With hybrid DFT (HSE06), we obtain for ScAl(BO3)2 (R-3) a calculated bandgap energy of 6.46 eV.
Calculations on Ni2BiS (P4/nmm) with DFT (r2SCAN) yield a magnetic moment per atom of 0.00 μB per atom.
Calculations on the (131) surface plane of Hf4PdCu (Cmmm) with DFT (r2SCAN) yield a work function φ of 4.03 eV.
Calculations on BaCuInF7 (C2/c) with r²SCAN+U yield a volume per atom of 14.2 Å³/atom.
Calculations on As2P3Se9 (P21/c) with r²SCAN+rVV10 yield a G of 15 GPa and a Young's modulus of 36 GPa.
With DFT (r2SCAN), we obtain for the (110) surface plane of Co2Al3 (I4/mmm) a work function φ of 4.62 eV.
With DFT (r2SCAN), we obtain for the (100) surface plane of ordered AlSb0.125As0.875 (F-43m) a specific surface energy of 1.12 J m-2.
Calculations on YScO2(O2) (Cm) with Boltzmann equation in the hybrid HSE06 yield an off-diagonal fraction κOD/κL at 300 K from phonon Boltzmann transport at the HSE06 level of 2.09 %, a ratio of κL along the most conductive direction to that along the least conductive at 300 K (Boltzmann transport, HSE06) of 1.26, a min. principal κL (300 K, BTE, HSE06) of 10.18 W/mK, a mean ratio of phonon linewidth to phonon frequency at 300 K from the Boltzmann equation with HSE06 force constants of 1.70 % and a Tr(κph)/3 at 300 K at the HSE06 level of 11.5 W/mK.
Calculations on BiNiTe (Pmn21) with r²SCAN+rVV10 yield an enthalpy of formation of -0.18 eV atom⁻¹.
Calculations on olivine-type Mn2SiS4 (Pnma) with DFT (r2SCAN) yield a density ρ of 3.21 g/cm³, a ΔE vs. competing phases of -6 meV atom⁻¹ and a cohesive energy (E_coh) of 4.24 eV atom⁻¹. As measured, Mn2SiS4 (phase not stated) has a density of 3.11 g/cm³ (orthorhombic).
Calculations on ordered Hg0.75Cd0.25Te (P-43m) (temperature: 300) with DFT (PBEsol) yield a proportion of heat-carrying phonon scattering caused by 4-phonon interactions at 300 K (Peierls-Boltzmann equation, DFT-PBEsol) of 47.8 % and a phonon mean free path at 50% cumulative lattice thermal conductivity at 300 K (BTE, PBEsol) of 47.4 nm.
With rev-vdW-DF2, we obtain for moncheite (PtTe2) a magnetic moment per atom of 0.00 μB per atom.